According to r2SCAN+rVV10, the reaction Si-O + HBr → Si-Br + H-O of one molecule with one Si-O bond in amorphous-phase Si₂N₂O (for one 1.62 Å Si–O bond selected for low transition-state energy, attacked Si coordinated by 2 O and 2 N, leaving O by 2 Si, Si–O–Si angle 120°) (remark: a learned potential made the glass; the attacked bond doesn't fully break) has a ΔZPE of reaction (vs. free molecule + bare glass) of 0.13 eV.

According to hybrid DFT (HSE06), B on Si's site next to a vacancy of C in 4H-SiC (P63mc) (in its lowest form at each charge) (remark: not checked against measurements) has a trap level Et − Ev (0/−1) of 2.66 eV, a pressure coefficient of ε(0/-1) − EV of 0 meV/GPa and a pressure coefficient of the energy separation from the (0/-1) level up to the CBM of 3 meV/GPa.

According to DFT (r2SCAN), a free-standing [110] nanowire (d = 1.07 nm) of cubic rhodium silicide (RhSi) (#198) (Rh₂₃Si₂₃ per period, 46 atoms in total) (remark: not checked against measurements) has an excess energy with respect to bulk at 0 K of 0.580 eV atom⁻¹ and a surface excess energy based on nominal area at 0 K of 1.93 J/m2.

At the RPBE on rescaled r2SCAN geometries level, a free-standing [111] nanowire (d = 0.96 nm) of cubic rhodium aluminide (RhAl) (#221) (Al₁₄Rh₁₄ per period, 28 atoms in total) (remark: not checked against measurements) shows an excess energy with respect to bulk at 0 K of 0.692 eV atom⁻¹ and a surface excess energy based on nominal area at 0 K of 1.95 J/m2.

According to scalar-relativistic r2SCAN, an isolated neutral Si–Cr atom pair (lowest-lying electronic state obtained) has an energy of the highest occupied orbital at an internuclear distance of 1 Å of -2.89 eV, an energy of the highest occupied orbital at an internuclear distance of 1.1 Å of -3.22 eV, an energy of the highest occupied orbital at an internuclear distance of 1.2 Å of -3.65 eV, an energy of the highest occupied orbital at an internuclear distance of 1.3 Å of -3.95 eV, an energy of the highest occupied orbital at an internuclear distance of 1.4 Å of -4.20 eV and an energy of the highest occupied orbital at an internuclear distance of 1.5 Å of -4.41 eV.

According to r2SCAN+rVV10, the reaction Si-O + HCl → Si-Cl + H-O of one molecule with one Si-O bond in OSG network (SiCOH) of composition Si₃₀C₁₀O₅₅H₃₀ with a third as many CH3 groups as silicon atoms (site selected as typical, Si–O distance 1.62 Å, first shell of 4 O for the attacked Si and 2 Si for the leaving O, Si–O–Si = 137°) (remark: not checked against measurements; the glass is a bond-switching model) has an energy of the pre-reaction complex relative to the gas-phase molecule and the bare glass of -0.18 eV.

According to DFT (r2SCAN), an O atom (bonded to 1 In, 1 Ga and 1 Zn; 3.79 Å from the defect) at an O vacancy (charge 0; the missing O was bonded to 2 In and 1 Ga; nearest metals Ga at 1.7 Å, In at 1.9 Å, In at 2.7 Å, In at 3.5 Å and In at 3.6 Å) in InGaZnO₄ with an amorphous structure (remark: such values missed their lab check; a learned potential made the glass) has a ¹⁷O quadrupolar coupling constant C_Q of 4.81 MHz and an EFG asymmetry parameter η of 0.48.

According to PBEsol + Boltzmann transport with a constant mean free path, orthorhombic YPdGe (#44) (at the r2SCAN equilibrium geometry, lattice constants ordered a < c < b) (remark: the same calculation in r2SCAN missed its lab check; so anisotropic that a polycrystal's value can lie far from the mean) has a 1/(e·abs(mean RH)) at 295 K of 1.34 ×10²² cm⁻³ and a μH/λ at 295 K (mean free path λ in nm) of 1.74 cm2/V·s.

According to LDA on PBEsol geometries, randomly distributed substitutional Al on Cu sites in monoclinic CuAl (#12) (6.0 defects per 100 lattice sites, i.e. 12% of the Cu sublattice) has a N(EF) of 0.25 states/(eV atom).

At the r2SCAN+rVV10 level, the reaction O-[C6H12BO2]* + MoCl5 → O-MoCl4* + [C6H12BO2]Cl at a full inhibitor layer of pinacolborane (bound by HBpin + H* → BC6H12O2* + H2; 2.8 per nm²), less one molecule per cell, on OH-terminated amorphous SiO₂ (4.1 OH nm⁻²) (supercell area of 1.45 nm²) (remark: one patch of a glass that a learned potential made; the slab has a lower form) shows a q_Bader of the reacting O atom at the transition state of -1.40 e, a q_Bader of the reacting B atom at the transition state of 2.31 e, a q_Bader of the reacting Mo atom at the transition state of 2.19 e and a q_Bader of the reacting Cl atom at the transition state of -0.63 e.

According to DFT (r2SCAN), calcium on the aluminum site in aluminum nitride (AlN) (lowest-energy structure taken separately for each charge) (remark: not checked against measurements) has a relaxation volume at charge -1, Fermi level at the top of the valence band of 12.6 Å³, an Ω_rel for q = -1 with EF at the conduction-band minimum of 5.8 Å³, a dE_f/dε_∥ ((001) biaxial strain, tension positive, charge state -1, EF = E_VBM) of -395 meV/% and a strain coefficient of the formation energy for uniaxial stress along [100], tension positive, charge state q = -1, EF = VBM of -141 meV/%.

At the r2SCAN+rVV10 level, the 180° domain wall on (10-10) in wurtzite Al0.667Y0.333N (the zigzag inversion boundary IDB*, one random arrangement of 216 sites) (remark: not checked against measurements) shows a DW energy of 131 mJ/m² and a mean domain-wall motion barrier (rigid planar wall, one step) of 358 mJ/m².